We ran GFN1-xTB (tight binding) on RuO$_2$ (ruthenium(IV) oxide) (No. 205) (at 3 GPa) and found that its relative enthalpy ΔH (vs. rutile phase) is 73.30 meV atom⁻¹.

When SiO$_2$ (silicon dioxide) (No. 152) (at 9 GPa) is calculated with non-SCC DFTB (tight binding), the relative enthalpy ΔH (vs. rutile phase) is 39.94 meV atom⁻¹.

We ran PBE+D3 on ZnF$_2$ (zinc difluoride) (No. 62) (at 2.5 GPa) (remark: doubtful: it includes the strain energy of another functional's geometry) and found that its relative enthalpy ΔH (vs. rutile phase) is 103.9 meV atom⁻¹.